Ca3Pd2As3 [Cmcm]
functional: DFT (r2SCAN)
mean Bader basin volume V_Bader of Ca: 14.0 Å^3
mean Bader basin volume V_Bader of Pd: 24.1 Å^3
mean Bader basin volume V_Bader of As: 28.1 Å^3

Pd2BaSi [Pnma, #62]
functional: DFT (r2SCAN)
mean Bader basin volume V_Bader of Ba: 26.9 Å^3
mean Bader basin volume V_Bader of Pd: 25.8 Å^3
mean Bader basin volume V_Bader of Si: 14.5 Å^3